Computed values

We ran LAK on r2SCAN geometries on a Ga atom (bonded to 5 O at 1.86 to 2.01 Å) in amorphous-phase Ga2O3 (pristine structure from quench run 8) (remark: such values missed their lab check; a learned potential made the glass) and found that its C_Q (e²qQ/h) of ⁷¹Ga is 10.7 MHz.

When a Ga atom (bonded to 5 O; 3.72 Å from the defect) at an O vacancy with one H 2.6 Å away (charge -1; as H on metal; the missing O was bonded to 1 In and 2 Ga; the metals nearest to the vacant site are Ga at 1.4 Å, In at 1.9 Å, Ga at 2.1 Å, Zn at 3.1 Å and Ga at 3.4 Å) in amorphous oxide with a metal composition of In:Ga:Zn = 1:4:1 is calculated with HSE06 on r2SCAN geometries (remark: such values missed their lab check; a learned potential made the glass; metals trap two of the electrons, and in HSE06 such forms are almost never as stable as charge +1), the C_Q (e²qQ/h) of ⁷¹Ga is 11.3 MHz.

When a Ga atom (bonded to 5 O at 1.85 to 2.07 Å) in amorphous oxide with a metal composition of In:Ga:Zn = 3:2:1 (pristine structure from quench run 7) is calculated with r2SCAN with semicore states (remark: such values missed their lab check; a learned potential made the glass), the C_Q (e²qQ/h) of ⁷¹Ga is -29.5 MHz.

When a Ga atom (bonded to 4 O at 1.79 to 1.89 Å) (the lower in coupling of 2 such) in a-InGaO (In:Ga = 1:5) (pristine structure from quench run 6) is calculated with r2SCAN with semicore states (remark: such values missed their lab check; a learned potential made the glass), the C_Q (e²qQ/h) of ⁷¹Ga is -22.5 MHz.

When a Ga atom (bonded to 4 O; 3.99 Å from the defect) at an O vacancy with one H 2.3 Å away (charge +1; as H on metal; the missing O was bonded to 1 In, 1 Ga and 2 Zn; the metals nearest to the vacant site are Ga at 2.0 Å, Zn at 2.2 Å, Zn at 2.4 Å, In at 3.0 Å and Ga at 3.1 Å) in amorphous InGaZnO4 is calculated with HSE06 on r2SCAN geometries (remark: such values missed their lab check; a learned potential made the glass), the C_Q (e²qQ/h) of ⁷¹Ga is -15.3 MHz.

When a Ga atom (bonded to 4 O; 3.93 Å from the defect) at an O vacancy holding one H (charge -1; as H on metal; the missing O was bonded to 2 In and 2 Ga; nearest metals In at 1.8 Å, Ga at 2.0 Å, In at 2.1 Å, Ga at 2.5 Å and Ga at 3.7 Å) in a-InGaO (In:Ga = 1:2) is calculated with LAK on r2SCAN geometries (remark: such values missed their lab check; a learned potential made the glass; metals trap two of the electrons, and in HSE06 such forms are almost never as stable as charge +1; the sign means little, as η is near 1), the C_Q (e²qQ/h) of ⁷¹Ga is 26.2 MHz.

We ran LAK on r2SCAN geometries on a Ga atom (bonded to 4 O; 3.65 Å from the defect) at an O vacancy (charge +2; the missing O was bonded to 2 Ga and 2 Zn; nearest metals Ga at 2.2 Å, Zn at 2.4 Å, Zn at 2.5 Å, Ga at 2.6 Å and Ga at 3.2 Å) in a-GaZnO (Ga:Zn = 1:1) (remark: such values missed their lab check; a learned potential made the glass) and found that its C_Q (e²qQ/h) of ⁷¹Ga is -12.5 MHz.

We ran r2SCAN on a Ga atom (neighbours O at 1.82, 1.82, 1.90 and 1.95 Å; nearest metal Ga at 2.79 Å; 1.64 Å from the defect) at an O vacancy (charge +2; the missing O was bonded to 2 In, 1 Ga and 1 Zn; nearest metals Ga at 1.6 Å, Zn at 1.9 Å, In at 2.5 Å, In at 2.7 Å and In at 3.3 Å) in amorphous oxide with a metal composition of In:Ga:Zn = 2:1:2 (remark: such values missed their lab check; a learned potential made the glass; includes a lasting rearrangement of the glass) and found that its C_Q (e²qQ/h) of ⁷¹Ga is -19.7 MHz and its electric field gradient asymmetry parameter is 0.78.